TASK gives the (10-10) surface of Sr2MgS3 in P-3m1 (7.0 Å film) an ionization energy of 4.85 eV.
HSE06 hybrid DFT gives a (010)-oriented surface of sodium carbide in Immm (d_slab = 8.1 Å) an ionization energy of 6.00 eV.
HSE06 hybrid DFT predicts that the (11-20) surface of IrF3 in R-3c (7.4 Å film) has an ionization energy of 7.85 eV.
DFT-LDA predicts that an ultrathin sheet of HfSSe in P2_1/m (thickness of 2 layers) has an ionization energy of 5.78 eV.
HSE06 hybrid DFT predicts that a (010)-oriented surface of Al2InSc2N5 in Imm2 (d_slab = 6.6 Å) has an ionization energy of 4.64 eV.
mTASK gives a (001)-oriented surface of Y2Sc2CSn2 in I4/mmm (d_slab = 15.5 Å) an ionization energy of 2.40 eV.
HISS gives a (100)-oriented surface of arsenopyrite-type rhodium diphosphide (d_slab = 10.6 Å) an ionization energy of 5.77 eV.
r2SCAN meta-GGA gives a Te substitutional on Se (Te_Se) (site 2 of 3) in a sheet of Mo2SSe3 (1/18 substitution) (remark: doubtful) an ionization energy of 5.87 eV.
TM gives a (100)-oriented surface of SnGe5 in Cmc2_1 (12.3 Å layer with hydrogen surface passivation) an ionization energy of 4.36 eV.
rVV10 gives the (11-20) surface of NaGeBiTe3 in P3m1 (10.8 Å film) an ionization energy of 4.80 eV.
r2SCAN meta-GGA predicts that a (11-20)-oriented surface of AlRuLa2O6 in R-3 (d_slab = 11.1 Å) has an ionization energy of 4.33 eV.
HSE06 hybrid DFT gives the (010) surface of Ge3Si in Pmm2 (13.0 Å film, hydrogen-capped) an ionization energy of 4.56 eV.